Computed values

tetragonal Tc1 V2 (I4/mmm); r²SCAN; magnetic moment per atom 0.00 μB/atom
LuAlTe3 (C2/m); HSE06+D3; magnetic moment per atom 0.00 μB/atom
TiNi15Si4 (P4/mmm), (112) surface, no spin; r²SCAN; E_surf 2.49 J/m2
cubic O7 Ti2 Tl2 (Fd-3m); HSE; calculated band gap 0.58 eV
Ba2CuO(PO4) (Pbcm); r²SCAN; elastic shear modulus 26 GPa; Young's modulus (Y) 68 GPa
monoclinic B2 Be2 O5 (C2/c); r²SCAN; atomic volume 9.4 Å^3/atom
triclinic Fe8 O48 Sb1 Y23 (P1); r2SCANh (remark: the magnetic order is undecided); magnetic moment per atom 0.38 μB/atom
half-Heusler titanium cobalt antimonide (F-43m), (110)-oriented surface; the study of adsorption in HSE06 (starting from r2SCAN+rVV10's structures); energy of hydrogen adsorption with the Heyd–Scuseria–Ernzerhof (HSE06) functional -2.55 eV
monoclinic Hf4 K1 S18 Sb3 Ta2 (C2/m); r²SCAN; incompressibility 18 GPa
orthorhombic VO2F (vanadium dioxyfluoride) (P212121); r2SCAN+rVV10; incompressibility 41 GPa
trigonal Cs1 Li17 Nb18 O36 (P-3); GGA-PBEsol; elastic shear modulus 88 GPa; Young's modulus (Y) 215 GPa
orthorhombic Ag1 Cs1 Te3 Th1 (Cmcm), elements: metals; r2SCAN+rVV10; lowest E_f (antisite pair) 2.44 eV
tetragonal Cu2 Mg1 Y2 (P4/mbm), (310)-oriented surface; r²SCAN; E_vac − EF 3.58 eV
triclinic ordered Rb0.5Li0.5MgAlV2Si8O24 (P-1); HSE; calculated band gap 4.66 eV
triclinic ordered IrAsTe0.375Se0.625 (P1); r2SCAN+rVV10; calculated Eg^dir 1.48 eV
cubic Be1 Ni2 Si1 (Fm-3m), (211)-oriented surface, NM calculation; r²SCAN; E_surf 2.12 J/m2
rhombohedral In2 Mg1 S2 Se2 (R-3m); HSE; calculated Eg^dir 2.14 eV
rhombohedral Ca4 Pd1 Se3 (R-3m); r2SCAN+rVV10; atomic volume 25.6 Å^3/atom
monoclinic Fe6 Pd3 Rh1 (C2/m); r²SCAN; maximum local moment m_max 3.23 μ_B; magnetization 1.75 T; modulus of the electron spin polarization P(EF) 48 %; energy change from FM to the most stable non-FM ordering 41 meV per magnetic atom
trigonal Ge5 Te2 (P-3m1); a learned potential, on slabs that it relaxed and DFT didn't; weighted surface energy ⟨γ⟩ from the Wulff construction (slabs optimised with an ML potential, not with DFT) 0.42 J/m2; Wulff area fraction of the main facet family from slabs relaxed with a machine-learning potential but not with DFT 50 %; flatness of the equilibrium crystal shape from slabs relaxed with a machine-learning potential rather than DFT 2.23; Wulff shape elongation (MLIP-relaxed slabs, no DFT relaxation) 1; Wulff shape sphericity (MLIP-relaxed slabs, no DFT relaxation) 0.82
HfTiTe (P4/nmm); r2SCAN+D4; calculated band gap 0.00 eV
orthorhombic ordered Rb0.5K0.5TaTeO6 (Imm2); r²SCAN; calculated Eg^dir 3.54 eV
cubic Ni3Si (trinickel silicide) (Pm-3m); r²SCAN; Wulff-averaged surface energy 2.33 J/m2; relative area of the most exposed facet family in the Wulff construction 52 %; ECS flatness 1; elongation of the equilibrium crystal shape 1; sphericity of the Wulff shape 0.95; formation energy ΔEf for a 5 nm crystallite -0.246 eV atom⁻¹
orthorhombic Mn1 O6 Ti2 (Pnnm); r2SCAN+U; calculated Eg^dir 1.55 eV
triclinic Al3 Hg1 Li1 O12 Si3 (P-1); r²SCAN; enthalpy of formation -2.79 eV atom⁻¹
cubic Au1 N1 Ni3 (Pm-3m); r²SCAN; calculated band gap 0.00 eV
monoclinic Hg1 O88 Sr7 Ta32 (C2); r²SCAN; calculated band gap 3.90 eV
rhombohedral Nd2O3 (neodymium(III) oxide) (R-3c), vacancy on the oxygen sublattice; the study of a defect in HSE06 (with r2SCAN's lattice and size correction) (remark: 4f levels left out); depth of the defect donor level from the conduction band edge (HSE06 hybrid functional) 1.19 eV; EA − E_VBM of the defect (HSE06) 4.96 eV; distance of the deepest anion-vacancy transition level from the closest band edge in HSE06 2.24 eV
triclinic Al1 Bi1 Br2 I4 (P-1); r2SCAN+rVV10; enthalpy of formation -0.78 eV atom⁻¹
monoclinic Ca1 Hf2 S6 Sn1 (C2/m); r2SCAN+rVV10; magnetic moment per atom 0.00 μB/atom
triclinic B1 Cs1 P4 Si3 (P1); vdW-DF-cx; ρ 2.82 g/cm^3; E_hull (compound itself excluded from the hull) 40 meV/atom
tetragonal Al1 In2 N3 (I-4m2); r2SCAN+rVV10; calculated band gap 0.84 eV